When an aluminum dopant on a zinc site (site 1 of 2) in La5Zn3 (P4/mmm) (1 in 12) is calculated with r2SCAN, the density of states within about 0.4 eV of the Fermi energy is 0.989 states/eV per atom.
We ran LDA on a (100)-oriented surface of Pt2SnY2 (P4/mbm) (7.6 Å film) and found that its density of states within about 0.2 eV of the Fermi energy is 0.630 states/eV per atom.